Relaxed structures from a DFT study of Nb on Mo's site beside C on S's site in free-standing monolayer 2H-MoS2

They can include metastable forms and reference structures, such as a clean host or a free molecule. Learned potentials proposed many of the starting structures, and made any amorphous part.

A slab (CMo35NbS71, charge +1), relaxed in rev-vdW-DF2:
108
Lattice="19.0201 0 0 -9.5101 16.4719 0 0 0 19" pbc="T T F"
S 3.266 1.813 7.879
S 6.38 1.833 7.946
S 12.64 1.832 7.945
S 15.755 1.811 7.879
S 0.002 1.856 7.91
S -1.623 4.62 7.901
S 1.625 4.618 7.904
S 4.788 4.593 7.949
S 14.232 4.593 7.947
S -7.879 15.507 7.924
S 7.879 15.509 7.927
S 9.51 1.832 7.957
S 7.937 4.59 7.963
S 11.082 4.59 7.962
S -3.188 7.338 7.959
S 0 7.325 7.958
S 3.188 7.337 7.961
S 6.351 7.339 7.971
S 9.51 7.337 7.975
S 12.669 7.339 7.969
S -4.755 10.065 7.973
S -1.585 10.058 7.968
S 1.585 10.058 7.969
S 4.755 10.065 7.975
S 7.927 10.074 7.984
S 11.092 10.074 7.983
S -6.326 12.79 7.975
S -3.161 12.797 7.967
S 0 12.798 7.966
S 3.161 12.797 7.968
S 6.326 12.79 7.976
S 9.51 12.816 7.987
S -4.718 15.538 7.951
S -1.571 15.545 7.955
S 1.572 15.545 7.956
S 4.718 15.538 7.952
Mo 1.714 2.774 9.431
Mo 17.308 2.778 9.428
Mo 3.213 0.023 9.493
Mo 6.362 0 9.519
Mo 9.51 -0.001 9.527
Mo 12.658 0 9.52
Mo 15.806 0.021 9.495
Mo 4.794 2.754 9.503
Mo 7.937 2.753 9.527
Mo 11.083 2.753 9.527
Mo 14.226 2.754 9.502
Mo 0 5.478 9.502
Mo 3.186 5.501 9.515
Mo 6.353 5.503 9.531
Mo 9.51 5.503 9.538
Mo 12.667 5.503 9.53
Mo 15.834 5.501 9.512
Mo -1.59 8.224 9.531
Mo 1.59 8.224 9.532
Mo 4.76 8.239 9.543
Mo 7.928 8.244 9.548
Mo 11.092 8.244 9.547
Mo 14.26 8.239 9.541
Mo -6.331 10.974 9.549
Mo -3.165 10.972 9.541
Mo 0 10.969 9.538
Mo 3.166 10.972 9.542
Mo -7.897 13.716 9.544
Mo -4.741 13.718 9.534
Mo -1.579 13.719 9.533
Mo 1.579 13.719 9.534
Mo 4.741 13.718 9.535
Mo 7.897 13.717 9.544
Nb 9.514 16.411 9.503
Mo 6.331 10.974 9.551
Mo 9.51 10.99 9.554
C -0.003 2.031 10.048
S 3.189 1.839 11.068
S 6.356 1.832 11.088
S 9.51 1.831 11.099
S 12.665 1.833 11.088
S 15.832 1.841 11.067
S -1.592 4.549 11.062
S 1.591 4.548 11.062
S 4.771 4.576 11.086
S 7.93 4.581 11.103
S 11.091 4.581 11.102
S 14.249 4.576 11.084
S -3.174 7.31 11.103
S -0.001 7.293 11.087
S 3.174 7.311 11.104
S 6.344 7.324 11.112
S 9.51 7.326 11.116
S 12.676 7.324 11.111
S -1.582 10.05 11.106
S -4.746 10.06 11.116
S 1.581 10.05 11.107
S 4.746 10.061 11.118
S 7.923 10.071 11.121
S 11.097 10.071 11.12
S -6.316 12.803 11.111
S -3.16 12.807 11.106
S 0 12.803 11.105
S 3.159 12.807 11.107
S 6.317 12.803 11.112
S 9.51 12.827 11.111
S -7.876 15.576 11.083
S -4.736 15.568 11.081
S -1.579 15.554 11.098
S 1.578 15.555 11.098
S 4.735 15.568 11.083
S 7.878 15.577 11.081

A slab (CMo35NbS71, net moment 1 μB), relaxed in rev-vdW-DF2:
108
Lattice="19.0201 0 0 -9.5101 16.4719 0 0 0 19" pbc="T T F"
S 3.218 1.813 7.944
S 15.802 1.814 7.943
S 0 1.871 7.853
S -7.868 15.509 7.944
S 7.867 15.509 7.942
S 6.361 1.83 7.991
S 9.51 1.831 8.001
S 12.66 1.83 7.991
S -1.603 4.622 7.952
S 1.602 4.624 7.95
S 4.766 4.584 7.99
S 7.93 4.582 8.004
S 11.091 4.582 8.004
S 14.255 4.584 7.99
S -3.178 7.337 7.997
S 0 7.347 7.984
S 3.178 7.338 7.996
S 6.344 7.327 8.007
S 9.51 7.326 8.011
S 12.676 7.327 8.007
S -4.752 10.063 8.007
S -1.585 10.07 8.002
S 1.585 10.07 8.002
S 4.752 10.063 8.006
S 7.925 10.066 8.012
S 11.095 10.066 8.012
S -6.323 12.789 8.001
S -3.16 12.802 8.001
S 0 12.806 8.002
S 3.16 12.802 8.001
S 6.323 12.789 8
S 9.51 12.808 8.004
S -4.719 15.539 7.984
S -1.574 15.55 7.997
S 1.573 15.55 7.996
S 4.72 15.539 7.983
Mo 3.206 0 9.531
Mo 15.815 0.002 9.53
Mo 4.764 2.744 9.543
Mo 14.257 2.744 9.543
Mo 1.615 2.766 9.478
Mo 17.405 2.764 9.479
Mo 0 5.51 9.535
Mo 3.169 5.501 9.55
Nb 9.508 16.448 9.494
Mo 9.51 -0.001 9.569
Mo 7.929 2.748 9.568
Mo 11.092 2.748 9.568
Mo -3.169 5.501 9.55
Mo 6.341 5.493 9.569
Mo 9.51 5.494 9.576
Mo 12.679 5.493 9.569
Mo -4.755 8.237 9.576
Mo -1.586 8.239 9.565
Mo 1.586 8.239 9.565
Mo 4.755 8.238 9.575
Mo 7.925 8.237 9.579
Mo 11.095 8.238 9.58
Mo -6.332 10.974 9.577
Mo -3.166 10.978 9.575
Mo 0 10.98 9.572
Mo 3.166 10.978 9.575
Mo 6.332 10.974 9.577
Mo 9.51 10.984 9.576
Mo -7.904 13.716 9.558
Mo -4.743 13.718 9.566
Mo -1.581 13.723 9.571
Mo 1.58 13.723 9.57
Mo 4.743 13.718 9.565
Mo 7.903 13.715 9.557
Mo -3.155 16.469 9.56
Mo 3.155 16.468 9.559
C 0.002 1.944 10.297
S 3.148 1.828 11.091
S 6.337 1.83 11.126
S 9.51 1.83 11.138
S 12.684 1.83 11.126
S 15.871 1.828 11.091
S -1.568 4.559 11.094
S 1.568 4.56 11.095
S 4.748 4.57 11.122
S 7.923 4.576 11.14
S 11.097 4.576 11.14
S 14.272 4.57 11.122
S -3.166 7.316 11.135
S 0 7.317 11.126
S 3.166 7.316 11.135
S 6.338 7.319 11.144
S 9.51 7.322 11.147
S 12.682 7.319 11.144
S -4.749 10.063 11.147
S -1.582 10.062 11.141
S 1.582 10.062 11.141
S 4.749 10.063 11.147
S 7.924 10.07 11.146
S 11.096 10.07 11.146
S -6.328 12.808 11.137
S -3.164 12.81 11.141
S 0 12.809 11.141
S 3.164 12.81 11.14
S 6.328 12.808 11.136
S 9.51 12.827 11.128
S -7.895 15.572 11.105
S -4.743 15.56 11.121
S -1.582 15.555 11.137
S 1.582 15.555 11.137
S 4.744 15.561 11.12
S 7.894 15.571 11.105

A slab (CMo35NbS71, charge -1), relaxed in rev-vdW-DF2:
108
Lattice="19.0201 0 0 -9.5101 16.4719 0 0 0 19" pbc="T T F"
S 0 1.879 7.828
S 3.197 1.815 7.982
S 6.352 1.827 8.025
S 9.51 1.83 8.037
S 12.668 1.826 8.024
S 15.823 1.815 7.981
S -1.596 4.632 7.963
S 1.596 4.632 7.963
S 4.758 4.578 8.017
S 7.927 4.575 8.036
S 11.093 4.574 8.036
S 14.262 4.578 8.017
S -3.175 7.341 8.016
S 3.175 7.342 8.016
S 6.341 7.321 8.034
S 9.51 7.319 8.04
S 12.679 7.321 8.034
S 0 7.359 7.998
S -4.751 10.065 8.031
S -1.585 10.079 8.024
S 1.585 10.079 8.024
S 4.751 10.065 8.031
S 7.924 10.062 8.035
S 11.096 10.062 8.035
S -6.322 12.791 8.022
S -3.159 12.806 8.027
S 0 12.813 8.029
S 3.159 12.805 8.027
S 6.321 12.791 8.022
S 9.51 12.807 8.023
S -7.861 15.511 7.961
S -4.721 15.54 8.009
S 4.721 15.539 8.008
S 7.861 15.511 7.961
S -1.575 15.552 8.029
S 1.574 15.552 8.029
Nb 0 0.003 9.503
Mo -1.565 2.772 9.488
Mo 1.565 2.772 9.488
Mo 0 5.517 9.542
Mo 4.747 2.736 9.571
Mo 7.923 2.743 9.602
Mo 11.097 2.743 9.602
Mo 14.273 2.736 9.57
Mo -3.162 5.504 9.567
Mo 3.162 5.505 9.567
Mo 6.335 5.488 9.596
Mo 9.51 5.489 9.606
Mo 12.685 5.488 9.596
Mo -4.751 8.237 9.598
Mo -1.584 8.247 9.584
Mo 1.584 8.247 9.584
Mo 4.751 8.237 9.598
Mo 7.923 8.234 9.605
Mo 11.097 8.235 9.604
Mo -6.332 10.975 9.6
Mo -3.165 10.981 9.599
Mo 0 10.984 9.597
Mo 3.165 10.981 9.599
Mo 6.332 10.975 9.6
Mo 9.51 10.982 9.597
Mo -7.905 13.717 9.574
Mo -4.742 13.719 9.59
Mo -1.581 13.724 9.599
Mo 1.581 13.724 9.599
Mo 4.742 13.719 9.59
Mo 7.905 13.717 9.574
Mo -6.313 16.458 9.558
Mo -3.159 16.466 9.591
Mo 0 16.469 9.602
Mo 3.159 16.466 9.591
Mo 6.313 16.458 9.558
C 0 1.874 10.385
S 3.111 1.823 11.1
S 15.909 1.823 11.1
S -1.556 4.56 11.106
S 1.556 4.56 11.106
S 4.731 4.567 11.144
S 14.289 4.567 11.143
S 0 7.319 11.141
S 9.51 12.829 11.145
S -7.904 15.568 11.132
S -4.75 15.556 11.15
S 4.75 15.556 11.15
S 7.904 15.568 11.131
S 6.322 1.828 11.156
S 9.51 1.829 11.17
S 12.698 1.828 11.156
S 7.918 4.573 11.169
S 11.102 4.573 11.169
S -3.158 7.317 11.154
S 3.158 7.317 11.154
S 6.333 7.316 11.167
S 9.51 7.32 11.172
S 12.687 7.316 11.167
S -4.749 10.064 11.168
S -1.582 10.065 11.164
S 1.582 10.065 11.164
S 4.749 10.064 11.169
S 7.924 10.07 11.167
S 11.096 10.07 11.167
S -6.333 12.812 11.158
S -3.166 12.81 11.167
S 0 12.81 11.169
S 3.166 12.81 11.167
S 6.333 12.812 11.158
S -1.585 15.555 11.168
S 1.585 15.555 11.168

A slab (CMo35NbS71, charge -2, net moment 1 μB), relaxed in rev-vdW-DF2:
108
Lattice="19.0201 0 0 -9.5101 16.4719 0 0 0 19" pbc="T T F"
S 0.001 1.877 7.815
S 3.18 1.823 8.001
S 6.345 1.825 8.039
S 12.675 1.825 8.038
S 15.841 1.822 7.999
S -1.589 4.616 7.987
S 1.59 4.616 7.988
S 4.755 4.577 8.033
S 14.265 4.577 8.032
S -3.17 7.337 8.033
S 3.17 7.337 8.033
S 6.338 7.322 8.05
S 12.682 7.322 8.049
S 0 7.35 8.019
S -4.749 10.066 8.047
S -1.583 10.077 8.042
S 1.583 10.077 8.042
S 4.749 10.066 8.047
S -6.324 12.797 8.036
S -3.16 12.808 8.044
S 0 12.812 8.046
S 3.16 12.808 8.043
S 6.324 12.797 8.036
S 9.51 12.808 8.037
S -7.874 15.519 7.976
S -4.731 15.545 8.024
S 4.731 15.544 8.023
S 7.874 15.519 7.975
S -1.578 15.552 8.045
S 1.577 15.552 8.044
S 9.51 1.827 8.051
S 7.925 4.573 8.051
S 11.095 4.573 8.05
S 9.51 7.319 8.055
S 7.922 10.064 8.05
S 11.098 10.064 8.05
Nb 0 0.048 9.517
Mo -1.527 2.748 9.516
Mo 1.528 2.748 9.517
Mo 4.746 2.74 9.587
Mo 7.921 2.74 9.615
Mo 11.099 2.74 9.615
Mo 14.275 2.74 9.586
Mo -3.163 5.5 9.585
Mo 0 5.511 9.565
Mo 3.163 5.501 9.586
Mo 6.334 5.488 9.611
Mo 9.51 5.487 9.619
Mo 12.686 5.488 9.61
Mo -4.748 8.237 9.613
Mo -1.582 8.245 9.602
Mo 1.582 8.245 9.603
Mo 4.748 8.237 9.613
Mo 7.922 8.235 9.619
Mo 11.098 8.235 9.618
Mo -6.331 10.98 9.614
Mo -3.165 10.983 9.615
Mo 0 10.985 9.614
Mo 3.164 10.983 9.615
Mo 6.331 10.98 9.614
Mo 9.51 10.983 9.611
Mo -7.911 13.718 9.589
Mo -4.745 13.723 9.606
Mo -1.581 13.725 9.615
Mo 1.581 13.725 9.615
Mo 4.744 13.723 9.605
Mo 7.911 13.718 9.589
Mo -6.324 16.46 9.573
Mo -3.164 16.466 9.606
Mo 0 16.468 9.616
Mo 3.164 16.465 9.605
Mo 6.324 16.46 9.572
C 0 1.885 10.529
S 3.102 1.83 11.12
S 15.918 1.83 11.119
S -1.557 4.547 11.129
S 1.557 4.548 11.13
S 7.92 15.576 11.15
S 6.318 1.827 11.171
S 9.51 1.828 11.182
S 12.703 1.827 11.17
S 4.731 4.565 11.16
S 7.917 4.571 11.181
S 11.104 4.571 11.181
S 14.289 4.564 11.159
S -3.157 7.313 11.171
S 0 7.313 11.161
S 3.157 7.313 11.172
S 6.332 7.316 11.181
S 9.51 7.32 11.184
S 12.689 7.316 11.181
S -4.749 10.065 11.183
S -1.582 10.065 11.18
S 1.582 10.065 11.18
S 4.749 10.066 11.183
S 7.923 10.072 11.181
S 11.096 10.072 11.181
S -6.337 12.818 11.173
S -3.169 12.813 11.182
S 0 12.811 11.185
S 3.169 12.813 11.181
S 6.337 12.818 11.173
S 9.51 12.83 11.159
S -7.921 15.576 11.151
S -4.761 15.561 11.165
S -1.587 15.556 11.182
S 1.587 15.556 11.182
S 4.761 15.561 11.164
